Computed values

We ran RPBE on rescaled r2SCAN geometries on a free-standing 1.14 nm thick (001) film of tantalum phosphide (TaP) (I4_1md) (asymmetric slab of 8 atomic layers, ordered Cl adlayer (9 atoms/nm²) on the Ta-terminated top surface, 300 K, transport along the higher-conductivity in-plane <100> direction) (remark: not checked against measurements; for the clean film: functionals differ widely on its moments) and found that its ballistic conductance relative to the clean film along the same crystal direction is 0.944.